r²SCAN predicts that RbMnFeSe3 (C2221) has a cell volume per atom of 28.2 Å³/atom. r²SCAN gives NiCrO5P (Pnma, no. 62) a calculated density of 4.38 g/cm³, an energy relative to competing phases of -10 meV per atom and an E_coh per atom of 5.36 eV per atom. GGA-PBEsol gives Sn3Cu10Pd5 (I4mm, no. 107) a calculated energy band gap of 0.00 eV. r²SCAN predicts that Ruddlesden-Popper Ni2K3F7 has a net magnetic moment μ of 0.00 Bohr magnetons per atom. r2SCAN+rVV10 predicts that TlO (R-3m, no. 166) has a cell volume per atom of 16.3 Å³/atom. optB86b-vdW gives BiPt2Te3 (P3m1) a cell volume per atom of 25.5 Å³/atom. r²SCAN gives Co2KSb2 (I4/mmm, no. 139) a cell volume per atom of 22.3 Å³/atom. r2SCAN+rVV10 gives BiNaS2 (R-3m, no. 166) a calculated density of 5.23 g/cm³, an energy relative to competing phases of -95 meV per atom and an E_coh per atom of 3.35 eV per atom. r²SCAN gives SbBO4 (I41/a, no. 88) a calculated density of 6.47 g/cm³ and an E_coh per atom of 5.00 eV per atom. r²SCAN gives AuHgSCl (P21/m, no. 11) a calculated density of 7.21 g/cm³, an energy relative to competing phases of 45 meV per atom and an E_coh per atom of 2.42 eV per atom. r2SCAN+U gives CoCuLiF6 (P42nm, no. 102) a calculated smallest direct band-gap energy Eg,dir of 0.60 eV. DD-RSH-CAM with spin-orbit coupling gives Au3K2CsSb2 (R-3m, no. 166) a calculated DD-RSH-CAM direct–fundamental gap difference Eg,dir − Eg of 0.12 eV. GGA-PBE predicts that Eu2BrCl3 (Pmn21, no. 31) has a calculated density of 5.05 g/cm³, an energy relative to competing phases of 17 meV per atom and an E_coh per atom of 3.90 eV per atom. Experiment gives BaMgSi (anti-PbFCl type, P4/nmm) a density of 3.76 g/cm³ (from cell volume, X-ray). r2SCAN+rVV10 gives BaMgSi (Pnma) a calculated density of 3.83 g/cm³, an energy relative to competing phases of 49 meV per atom and an E_coh per atom of 3.40 eV per atom. GGA-PBE gives AlAg2Sc (Fm-3m, no. 225) a net magnetic moment μ of 0.00 Bohr magnetons per atom. r²SCAN predicts that Be2Ir3La (P6/mmm, no. 191) has a net magnetic moment μ of 0.00 Bohr magnetons per atom. GGA-PBE predicts that TaTlO3 (R-3, no. 148) has a net magnetic moment μ of 0.00 Bohr magnetons per atom. r2SCAN+rVV10 predicts that RuBa2O3I (P4/nmm, no. 129) (remark: the magnetic order is undecided) has a net magnetic moment μ of 0.14 Bohr magnetons per atom. r²SCAN predicts that AlGa3 (Cm, no. 8) has a calculated energy band gap of 0.00 eV. PBE+U gives Cr4O8H3 (Pm, no. 6) a net magnetic moment μ of 0.73 Bohr magnetons per atom. r²SCAN gives YLuH4 (P4/mmm, no. 123) a calculated density of 6.72 g/cm³, an E_coh per atom of 3.74 eV per atom and a D(EF) of 0.20 per eV per atom. r2SCAN+rVV10 predicts that V4SeS7 (P63mc) has a bulk modulus B of 48 GPa. r2SCAN+rVV10 gives Co2Mn2O8H3 (Pm, no. 6) a net magnetic moment μ of 0.00 Bohr magnetons per atom. r2SCAN+U gives TiFeLaSrO6 (F-43m, no. 216) a net magnetic moment μ of 0.00 Bohr magnetons per atom. GGA-PBE predicts that NiFeP (P-62m, no. 189) has a net magnetic moment μ of 0.00 Bohr magnetons per atom. r²SCAN predicts that Zr2YB5H (R-3m, no. 166) has a modulus of rigidity of 176 GPa and a Young's modulus of 402 GPa. r2SCAN linear response gives RuKSe2 (C2/c, no. 15) a magnon bandwidth from linear-response theory of 229 meV, a Weiss temperature from linear-response exchange parameters of -521 K, a linear-response magnon speed of 79.0 km s⁻¹ and a T_N^MFA (linear response) of 687 K. r2SCAN+rVV10 gives TaNCl (Pmmn, no. 59) a cell volume per atom of 17.3 Å³/atom. r²SCAN gives PtCs2I4 (P4/mmm, no. 123) a net magnetic moment μ of 0.00 Bohr magnetons per atom. GGA-PBE predicts that AlRuZrSc (F-43m, no. 216) has a calculated density of 6.03 g/cm³, an E_coh per atom of 5.61 eV per atom and a D(EF) of 0.36 per eV per atom. HSE predicts that Cs2SeBr6 (P-3m1, no. 164) has a calculated energy band gap of 2.59 eV. In experiments on MnK2Cl6 (Fm-3m), the density is 2.56 g/cm³ (K2PtCl6 type, powder, X-ray density). r2SCAN+U predicts that MnK2Cl6 (Fm-3m, no. 225) has a calculated density of 2.51 g/cm³ and an energy relative to competing phases of -48 meV per atom.